Task: estimate the r²SCAN+rVV10 shifted to the HSE06 gap result for Sn3S4 (#12).
Answer: refractive index at 589 nm (at 29° from c) 3.32, refractive index at 589 nm (along b) 3.68 and refractive index at 589 nm (at 47° from a) 4.55

Task: estimate the r²SCAN result for Mg2PtIrO8 (Cmmm).
Answer: volume 11 Å³ per atom

Task: estimate the r²SCAN result for Ag2BiSnSe4 (R3m).
Answer: unscreened plasma energy of free electrons 2.72 eV, least unscreened plasma energy over polarisations 2.45 eV, lowest plasmon 15.52 eV, sunlight absorbed by an opaque piece 52 %, daylight through a 10 nm film 17 % and width of hyperbolic range 0.00 eV

Q: What does r²SCAN give for PdPt2Al2 (#127)?
A: The unscreened plasma energy of free electrons is 5.64 eV, the least unscreened plasma energy over polarisations is 4.98 eV, the lowest plasmon is 15.72 eV, the plasmonic quality −ε1/ε2 at 633 nm is 0.12, the sunlight absorbed by an opaque piece is 38 % and the daylight through a 10 nm film is 25 %.

Q: What does r²SCAN give for HfFe4B4 (#137)?
A: The volume is 9 Å³ per atom.

Task: estimate the r²SCAN result for Y2FeCuC (#123).
Answer: mean Bader basin volume (Y) 15.8 Å³, mean Bader basin volume (Fe) 17.8 Å³, mean Bader basin volume (Cu) 26.5 Å³ and mean Bader basin volume (C) 14.2 Å³

Task: estimate the r²SCAN result for Nb4InC2O (#187).
Answer: absorption of a small sphere in water (400 to 700 nm) 16 μm²/μm³ and absorption of a small sphere in water (700 to 1350 nm) 5.8 μm²/μm³

Task: estimate the r²SCAN result for YPtZnGe2 (#119).
Answer: colour CIELAB (L*) 76, colour CIELAB (a*) 5, colour CIELAB (b*) 0.00 and colour CIELAB (C*) 5

Task: estimate the r²SCAN result for ordered Sc3In0.5Al1.5 (#11).
Answer: volume 21 Å³ per atom

Q: What does r²SCAN give for AlIrF6 (R-3)?
A: The electron mass (in the ab plane) is 6.0 m_e and the electron mass (along c) is 2.9 m_e.

Task: estimate the r²SCAN result for MgAg3Zn (#15).
Answer: volume 17 Å³ per atom

Q: What does r²SCAN+U give for CaNi(SeO4)2 (#148)?
A: The nearest neighbours (Se–O) is 1.65 Å, the nearest neighbours (Ni–O) is 2.07 Å and the nearest neighbours (Ca–O) is 2.80 Å.

Task: estimate the r²SCAN+U result for KMnCl3·2H2O (P-1).
Answer: elastic constant (C44) 6.1 GPa, elastic constant (C55) 8.0 GPa, elastic constant (C66) 7.3 GPa, elastic constant (C14) 1.6 GPa, elastic constant (C15) 0.6 GPa and elastic constant (C16) -1.6 GPa

Q: What does r²SCAN+rVV10 give for PbLa3I3 (I4132)?
A: The interband ε2 (3 eV) is 5.7 and the interband ε2 (5 eV) is 3.8.

Q: What does r²SCAN shifted to the HSE06 gap give for CaHg2CdF8 (I-4m2)?
A: The onset of direct absorption at 1 per μm is 5.00 eV, the calculated onset above band gap is 0.93 eV, the onset of direct absorption at 10 per μm is 5.61 eV, the direct absorption at 589 nm is 0.00 per μm and the efficiency of an ideal solar cell 0.5 μm thick by direct absorption is 0.0 %.

Task: estimate the r²SCAN result for Sc2Ni2Cu (#127).
Answer: reflectance (450 nm) 56 %, reflectance (550 nm) 58 %, reflectance (633 nm) 60 % and reflectance (650 nm) 60 %